Relaxed structures from a DFT study of an O vacancy near the interface of amorphous La2O3 on amorphous HfO2

They can include metastable forms and reference structures, such as a clean host or a free molecule. Learned potentials proposed many of the starting structures, and made any amorphous part.

A periodic cell (Hf40La36O133, charge -2), relaxed in HSE06:
209
Lattice="11 0 0 0 11 0 0 0 24.8596" pbc="T T T"
La 1.952 9.248 0.063
La 1.188 4.687 0.214
O 4.388 6.116 0.324
Hf 9.649 7.147 0.33
O 8.215 2.143 0.355
La 7.536 10.53 0.842
O 0.544 7.452 0.851
O 0.668 10.881 0.914
La 4.384 1.935 1.108
La 7.619 4.336 1.386
O 8.832 8.557 1.435
O 0.262 3.054 1.503
O 5.868 8.56 1.563
O 9.458 5.698 1.744
O 2.863 8.595 2.05
O 6.015 0.576 2.277
O 3.778 3.746 2.421
La 4.021 5.947 2.807
La 0.792 0.805 2.99
O 6.382 5.696 3.022
O 3.27 0.807 3.214
La 4.559 9.756 3.207
La 0.791 7.971 3.269
La 7.714 7.685 3.367
O 9.556 0.217 3.508
O 8.157 3.469 3.492
La 10.639 4.277 3.641
O 1.579 5.883 3.689
La 7.592 1.244 3.987
O 1.029 2.614 4.534
O 9.736 7.859 4.456
O 6.602 9.348 4.491
O 1.098 9.992 4.466
La 3.504 2.752 4.567
O 4.285 4.965 5.021
O 3.872 8.248 5.035
La 6.61 4.542 5.16
O 5.823 2.294 5.274
La 9.884 10.06 5.67
O 10.052 4.367 5.83
O 7.328 6.642 5.796
O 8.422 0.846 6.175
La 2.657 10.438 6.202
La 2.632 6.405 6.343
La 5.72 8.265 6.507
La 9.611 6.544 6.609
O 0.681 7.596 6.553
O 2.858 1.928 6.752
La 0.542 2.651 6.895
O 5.075 10.468 7.117
O 0.585 10.838 7.155
La 6.567 1.239 7.408
O 1.698 4.531 7.638
O 9.115 8.793 7.666
O 3.024 8.734 7.831
O 4.295 5.833 7.923
O 6.446 3.484 8.074
La 3.917 3.499 8.304
La 0.637 8.848 8.535
O 9.64 5.908 8.889
O 5.901 8.178 9.08
O 0.495 2.369 9.312
La 4.327 9.979 9.352
O 7.447 0.282 9.522
O 4.448 1.352 9.586
La 7.733 4.795 9.593
La 8.034 8.998 9.685
La 0.573 4.915 9.919
La 3.964 6.65 9.991
O 1.698 7.098 10.016
O 2.074 10.328 10.026
La 9.716 1.019 10.229
O 2.881 4.041 10.373
O 10.232 9.634 10.376
O 9.159 3.393 10.603
La 2.133 1.44 10.721
O 5.889 4.094 11.141
La 6.123 1.795 11.316
O 3.91 8.596 11.566
O 7.783 6.026 11.682
La 1.305 8.859 11.771
O 8.35 1.195 12.154
O 0.093 1.347 12.213
O 4.409 5.914 12.326
O 7.657 9.551 12.314
O 3.847 1.673 12.37
O 0.927 4.656 12.414
O 10.787 7.108 12.352
La 3.147 3.937 12.784
Hf 6.367 5.173 12.817
La 9.632 3.219 12.927
La 8.682 7.686 13.088
O 2.044 10.73 13.211
Hf 4.221 7.715 13.335
O 7.219 3.353 13.351
O 6.025 0.777 13.581
O 2.217 7.496 13.564
Hf 8.045 10.97 13.644
O 6.216 7.212 13.66
Hf 0.73 6.175 13.818
Hf 3.882 0.372 13.998
O 9.895 9.882 14.069
Hf 0.42 0.568 14.155
O 5.176 4.366 14.426
O 4.42 9.437 14.431
O 9.584 1.487 14.569
O 1.301 2.293 14.627
O 10.593 4.578 14.727
O 7.934 5.879 14.765
O 2.379 5.045 14.878
Hf 6.305 2.484 14.969
O 10.342 7.263 15.022
O 4.176 1.981 15.063
O 7.698 9.005 15.399
O 4.44 7.069 15.487
O 7.476 0.785 15.655
Hf 6.58 7.157 15.708
O 2.718 10.84 15.899
Hf 1.119 3.723 15.99
Hf 9.753 8.966 16.043
O 8.063 3.34 16.056
Hf 4.135 4.899 16.103
Hf 9.366 5.419 16.151
O 0.011 10.925 16.16
Hf 3.963 9.109 16.44
O 5.121 0.022 16.475
Hf 9.224 1.495 16.718
O 5.461 3.005 16.808
O 2.913 3.433 16.842
O 0.382 5.638 16.937
O 6.037 5.583 17.01
O 8.689 7.19 17.027
Hf 6.833 10.289 17.063
Hf 3.78 1.536 17.165
O 10.678 2.905 17.16
O 5.804 8.476 17.183
O 2.273 8.36 17.268
O 8.833 10.435 17.398
Hf 1.458 10.335 17.577
O 3.405 5.946 17.741
O 10.848 8.936 17.758
O 1.84 1.382 17.998
Hf 7.052 3.711 17.967
O 8.761 4.872 18.048
O 7.773 1.779 18.189
O 3.502 10.393 18.27
Hf 1.473 6.546 18.383
Hf 5.071 6.01 18.89
O 10.055 1.046 18.983
O 6.205 10.31 18.994
O 1.449 4.457 19.055
Hf 8.903 6.545 19.138
O 4.546 1.796 19.181
Hf 0.592 2.59 19.176
O 8.425 8.527 19.227
Hf 9.835 9.997 19.308
O 6.936 6.487 19.61
O 10.809 6.932 19.648
O 0.887 10.393 19.579
O 7.285 3.411 19.998
Hf 4.453 10.884 19.993
O 4.782 7.685 20.093
Hf 6.584 8.577 20.118
Hf 8.459 1.801 20.314
O 4.256 4.978 20.349
O 2.324 6.705 20.291
O 10.002 3.191 20.359
Hf 5.336 3.219 20.517
O 8.488 10.739 20.791
O 1.68 2.547 20.879
Hf 2.335 4.606 20.955
O 3.104 9.447 20.971
O 10.355 9.095 21.222
O 9.032 5.838 21.319
O 5.654 9.892 21.386
O 0.524 5.149 21.533
Hf 1.253 9.917 21.468
O 3.797 0.775 21.747
Hf 3.527 7.535 21.757
O 7.479 7.935 21.784
Hf 10.834 7.005 21.913
O 3.744 3.361 22.055
Hf 10.007 4.02 22.281
O 6.145 4.235 22.302
O 8.9 2.181 22.379
Hf 7.343 5.96 22.541
O 1.484 8.156 22.534
Hf 8.539 9.532 22.502
O 2.86 5.762 22.726
O 5.323 6.61 22.736
O 1.065 0.343 22.774
Hf 2.469 1.924 22.85
Hf 4.953 10.678 23.13
O 9.628 8.015 23.315
Hf 7.138 2.574 23.439
O 0.546 3.091 23.362
O 8.353 4.389 23.504
Hf 4.465 4.72 23.574
O 4.066 8.799 23.635
O 10.587 5.738 23.697
O 6.657 9.415 23.821
O 9.068 10.682 23.948
O 6.031 0.974 24.177
O 3.365 0.522 24.265
O 3.02 3.332 24.403
O 7.378 6.636 24.479
La 10.403 1.426 24.588
Hf 5.599 7.711 24.638
O 5.795 3.616 24.774

A periodic cell (Hf80La72O267, charge +2), relaxed in HSE06:
419
Lattice="11 11 0 -11 11 0 0 0 24.8596" pbc="T T T"
La -9.073 9.082 0.145
La 1.968 9.175 0.07
O 4.466 6.175 0.315
Hf -1.416 7.141 0.305
La 1.164 15.682 0.293
O 4.42 17.159 0.305
O 8.247 13.184 0.373
Hf -1.362 18.112 0.366
La 1.04 4.814 0.536
O -2.687 13.299 0.46
O 0.505 7.467 0.811
La 7.546 10.555 0.888
O -10.206 10.847 0.856
O 0.723 10.848 0.873
O 0.561 18.33 0.922
La -3.372 10.488 0.958
La -6.6 12.925 1.106
La 4.365 12.939 1.088
O -2.167 19.537 1.432
La -3.426 4.341 1.485
O -2.178 8.49 1.51
O 5.899 8.619 1.546
O 0.329 14.005 1.485
O 0.267 2.94 1.575
O -1.443 5.553 1.597
O -5.097 8.571 1.605
La -3.527 15.453 1.609
O -1.564 16.639 1.748
O 2.848 8.551 2.033
O -8.115 8.539 2.08
O -4.956 11.567 2.241
O 5.981 11.608 2.256
O 3.783 14.749 2.387
O -6.807 14.7 2.478
La 4.019 5.958 2.827
La 4.034 16.95 2.867
O 1.493 5.637 2.973
La 0.769 11.739 3.002
La -10.201 11.76 2.981
O -4.625 5.7 3.06
O -7.711 11.842 3.091
O -4.644 16.83 3.14
La 0.748 7.87 3.208
La -6.436 9.752 3.24
La 4.542 9.758 3.189
O 3.238 11.78 3.174
La 7.732 7.762 3.432
O -1.539 11.177 3.375
La 0.845 18.93 3.421
La -3.325 7.667 3.483
O 9.53 11.204 3.47
O -2.864 3.454 3.557
O -2.905 14.549 3.629
La -0.442 4.141 3.668
La -0.374 15.251 3.69
O 1.584 16.815 3.754
La 7.542 12.197 4.027
La -3.431 12.297 4.006
O 1.062 9.912 4.424
O -1.229 7.759 4.46
O -4.433 9.342 4.529
O 6.61 9.456 4.492
O -9.852 10.007 4.499
O 0.984 13.542 4.518
La 3.482 13.729 4.539
O -1.247 18.881 4.479
O 1.032 2.548 4.553
La -7.5 13.736 4.555
O -7.136 8.151 4.984
O 3.907 8.209 4.979
O 4.271 15.91 5.046
O 4.148 4.986 5.053
La -4.432 4.495 5.307
O 5.78 13.246 5.286
O -5.223 13.292 5.31
La -4.49 15.58 5.319
La -1.135 10.024 5.637
La 9.903 10.1 5.698
O -3.673 6.638 5.833
O -3.669 17.688 5.831
O -0.857 4.361 5.875
O -0.883 15.378 5.867
O -2.566 11.82 6.14
La 2.663 10.444 6.168
O 8.428 11.863 6.201
La -8.331 10.466 6.261
La 2.612 17.365 6.352
La 2.726 6.465 6.513
La 5.736 8.335 6.497
O 0.69 18.615 6.511
O 0.701 7.511 6.598
La -5.349 8.205 6.557
La -1.39 17.558 6.621
La -1.383 6.504 6.662
O 2.837 12.905 6.726
O -8.13 12.921 6.784
La 0.553 2.661 6.934
La 0.533 13.618 6.894
O -5.907 10.437 7.132
O 5.089 10.51 7.12
O 0.586 10.827 7.093
O -10.405 10.864 7.193
La -4.428 12.213 7.399
La 6.584 12.262 7.448
O 1.706 15.513 7.649
O -1.845 19.815 7.642
O 1.77 4.535 7.7
O -1.804 8.785 7.663
O -7.942 8.719 7.825
O 3.088 8.726 7.768
O 6.449 14.584 7.887
O 4.323 16.845 7.902
O 4.419 5.808 7.955
O -4.493 14.52 7.958
La -7.034 14.475 8.301
La 3.902 14.497 8.256
La 0.658 8.897 8.508
La 0.648 19.836 8.521
O -1.396 5.77 8.944
O -1.416 16.979 8.926
O -5.064 8.131 9.117
O 5.904 8.169 9.081
O 0.505 13.355 9.294
O 0.329 2.432 9.359
La -6.659 9.963 9.381
La 4.392 10.036 9.354
O -3.555 11.276 9.506
La -3.368 4.766 9.576
O 7.395 11.175 9.581
O -6.525 12.346 9.556
O 4.534 12.416 9.554
La -3.269 15.761 9.574
La 8.066 8.899 9.669
La -2.945 9.032 9.654
La 0.681 5.002 9.874
La 0.587 15.917 9.894
La 4.088 6.697 9.992
O 1.792 7.108 9.953
O -8.919 10.33 9.993
O 2.133 10.342 9.985
La 3.989 17.617 9.991
O 1.712 18.061 9.97
La 9.651 11.929 10.241
La -1.273 12.019 10.203
O 2.879 15.055 10.343
O 2.861 3.929 10.358
O -0.726 9.631 10.359
O -0.762 20.587 10.388
O -1.848 14.349 10.538
O -2.504 2.973 10.591
La -8.928 12.463 10.629
La 2.149 12.457 10.685
O -5.151 15.064 11.119
O 5.817 15.15 11.164
La -4.908 12.745 11.316
La 6.236 12.836 11.304
O -7.074 8.585 11.537
O 3.942 8.598 11.568
La 1.371 8.83 11.729
La 1.343 19.788 11.717
O -3.085 16.768 11.835
O -2.98 5.691 11.893
O -2.65 12.17 12.13
O 0.038 1.418 12.182
O 7.54 9.301 12.237
O 0.088 12.393 12.178
O 4.414 5.904 12.301
O -0.167 7.116 12.315
O -3.347 9.493 12.277
O -7.223 12.62 12.332
O 0.912 4.632 12.374
O 8.429 12.012 12.419
O 3.826 12.68 12.355
O 0.954 15.662 12.402
O 4.433 16.942 12.362
O -0.197 18.093 12.361
La 3.146 3.912 12.702
La 3.187 14.957 12.722
Hf -4.679 16.092 12.829
La -1.527 3.265 12.856
Hf -4.642 5.145 12.878
La -1.442 14.279 12.862
La -2.298 7.621 13.059
La -2.304 18.526 13.119
O -9.097 10.582 13.224
O 2.001 10.691 13.198
Hf 4.251 7.699 13.331
Hf -6.732 7.759 13.33
O 7.146 14.238 13.352
O -3.839 14.281 13.355
O 2.268 18.46 13.536
O -4.729 7.197 13.65
O 2.258 7.439 13.553
Hf 7.784 10.663 13.615
Hf -3.012 10.932 13.583
O 5.954 11.701 13.593
O -4.977 11.771 13.571
O 6.231 7.115 13.682
Hf 0.745 6.148 13.779
Hf 0.777 17.162 13.804
Hf 0.282 0.518 14
Hf -7.363 11.442 14.005
Hf 3.819 11.394 13.963
O -1.155 9.903 14.101
O 9.764 9.969 14.104
Hf 0.37 11.581 14.056
O 1.766 1.959 14.414
O -6.664 9.525 14.412
O 4.426 9.463 14.391
O -1.398 12.573 14.538
O -5.824 15.37 14.49
O 5.236 15.369 14.499
O 1.385 13.229 14.586
O -0.403 4.586 14.681
O -0.406 15.584 14.714
O -0.818 2.018 14.848
O 2.302 4.887 14.827
O -3.099 5.81 14.848
O 2.404 16.017 14.859
O -3.061 16.853 14.905
O -0.697 7.251 14.962
Hf -4.721 13.406 14.961
Hf 6.303 13.376 14.981
O -0.647 18.282 15.029
O -6.728 12.952 15.122
O 4.209 12.987 15.063
O 7.658 8.947 15.412
O -3.337 8.959 15.412
O -6.503 7.103 15.466
O 4.436 7.088 15.473
Hf 1.025 3.346 15.621
O -3.483 11.739 15.644
O 7.682 11.75 15.565
Hf -4.403 7.11 15.752
Hf 6.518 7.074 15.752
O 2.785 10.873 15.901
Hf 1.145 14.674 15.885
Hf -1.265 8.92 16.019
O -8.242 10.875 15.989
O -2.941 3.277 16.084
Hf 4.006 4.79 16.116
O 0.024 11.006 16.145
O -2.997 14.296 16.073
Hf 4.125 15.885 16.117
Hf -1.227 19.978 16.075
O 0.015 21.884 16.139
Hf -1.569 5.442 16.163
Hf -1.545 16.494 16.192
Hf -7.005 9.133 16.422
Hf 3.986 9.116 16.383
O 5.236 11.083 16.469
O -5.835 11.014 16.591
Hf -1.667 12.426 16.613
O 2.748 3.331 16.771
Hf 9.352 12.473 16.756
O 0.295 5.816 16.944
O 5.453 14.012 16.863
O -5.608 14.063 16.924
O 2.902 14.42 16.856
O 0.437 16.677 16.894
O -2.329 7.196 17.026
Hf -4.12 10.232 17.024
Hf 6.884 10.246 17.048
Hf 3.814 12.523 17.149
O -0.279 13.91 17.128
O -2.218 18.224 17.11
O -0.237 2.971 17.199
O -5.079 5.565 17.21
O -5.202 8.441 17.238
O 2.279 8.393 17.167
O 5.787 8.454 17.202
Hf -7.249 12.511 17.185
O -5.091 16.576 17.199
O 2.281 19.386 17.21
O -2.125 10.43 17.408
O 8.862 10.412 17.446
Hf 1.483 10.34 17.518
O 3.317 6 17.61
Hf -9.522 10.33 17.589
O 3.348 17.047 17.624
O -0.12 8.923 17.698
Hf -3.89 14.643 17.837
O -0.109 19.918 17.785
Hf 7.099 14.67 17.858
O -2.252 4.879 18.042
O 1.903 12.35 18.031
O -9.16 12.344 18.082
O -2.268 15.883 18.064
O 3.549 10.329 18.23
O -3.032 12.82 18.151
O 7.884 12.807 18.209
Hf 1.408 6.624 18.286
O -7.484 10.317 18.341
Hf 1.447 17.644 18.295
Hf 4.818 6.3 18.913
O -0.858 1.055 18.985
O 1.426 4.568 19.046
Hf -6.179 6.28 18.961
O -4.654 10.312 19.005
O 6.289 10.291 18.988
O -0.779 12.025 19.028
O 1.465 15.542 19.012
Hf 0.615 2.679 19.125
O -6.454 12.732 19.139
O 4.652 12.69 19.137
Hf 0.702 13.654 19.103
Hf -2.091 6.506 19.183
O -2.494 8.495 19.224
Hf -2.099 17.545 19.192
O 8.504 8.521 19.29
Hf -1.095 9.958 19.287
Hf 9.895 10.017 19.352
O 0.97 10.242 19.538
O -4.154 6.514 19.625
O -10.035 10.309 19.619
O -4.153 17.512 19.638
O -0.154 6.99 19.687
O -0.137 17.95 19.681
O 4.421 4.605 19.817
O 4.462 15.582 19.835
Hf -6.373 10.839 19.932
Hf 4.504 10.795 19.925
O -3.96 14.18 19.926
O 7.041 14.435 19.864
O 2.743 6.68 20.085
O -6.229 7.987 20.096
O 4.795 7.972 20.052
Hf -4.287 8.575 20.142
O 2.734 17.674 20.083
Hf 6.702 8.617 20.182
Hf -2.345 12.828 20.169
O -1.026 3.26 20.318
Hf 8.445 12.868 20.349
O -0.915 14.248 20.306
Hf -5.789 13.982 20.725
Hf 2.403 4.741 20.846
O -2.464 10.846 20.758
O 8.554 10.795 20.805
O 1.792 13.616 20.806
Hf 5.266 13.859 20.782
Hf 2.451 15.713 20.826
O 1.725 2.646 20.882
O -0.667 9.163 21.249
O 3.179 9.676 21.162
O -1.943 5.824 21.274
O -7.691 9.937 21.347
O -1.926 16.836 21.298
O -0.599 20.154 21.289
O -5.096 9.889 21.449
O 5.761 9.964 21.402
Hf 1.239 9.949 21.462
Hf -9.701 10.033 21.521
O 0.652 16.202 21.527
O 0.635 5.242 21.55
O 4.137 12.074 21.645
O -6.005 12.18 21.586
O 6.716 12.696 21.626
Hf 3.625 7.668 21.82
O -3.355 7.925 21.788
O 7.608 7.944 21.834
Hf -7.345 7.681 21.875
Hf -0.142 18.043 21.938
Hf -0.218 7.063 21.955
O 3.737 14.526 22.028
O -7.315 14.489 22.064
O -2.293 13.267 22.224
Hf -0.921 4.064 22.28
Hf -0.926 15.063 22.254
O -4.868 15.153 22.302
O 6.11 15.251 22.313
O -1.927 2.222 22.423
O 1.536 8.132 22.406
O 1.603 19.171 22.384
Hf -3.646 5.947 22.502
Hf -2.463 9.625 22.522
Hf 8.635 9.57 22.545
Hf -3.638 16.938 22.517
O 3.019 5.877 22.574
O 3.018 16.887 22.577
O -5.603 6.716 22.7
O 5.402 6.665 22.68
O -9.968 11.532 22.704
O 1.077 11.456 22.661
Hf 2.489 13.012 22.781
Hf -8.699 13.207 22.917
Hf -5.957 10.692 23.094
Hf 4.996 10.719 23.109
O 0.548 14.087 23.328
O -2.627 4.406 23.433
O -1.294 8.194 23.395
O -1.224 19.1 23.397
O 0.563 3.183 23.462
Hf 7.249 13.578 23.488
O -2.579 15.442 23.477
O 4.113 8.819 23.635
Hf 4.502 15.769 23.627
Hf 4.466 4.782 23.652
O -0.459 5.815 23.651
O -6.896 8.823 23.695
Hf -3.717 13.633 23.694
O -0.371 16.757 23.656
O 6.69 9.456 23.823
O -4.301 9.419 23.874
O -1.998 10.852 23.935
O -7.561 11.771 23.9
O 9.069 10.74 23.993
O 3.356 11.584 24.102
O -4.832 11.981 24.126
O 6.04 11.997 24.192
O 3.03 14.401 24.349
O -3.566 17.656 24.447
O 2.997 3.539 24.477
O -3.573 6.641 24.453
La -0.558 1.436 24.633
Hf 5.698 7.768 24.633
La -0.487 12.418 24.629
Hf -5.323 7.743 24.683
O 5.835 14.632 24.779
O -5.159 14.658 24.802
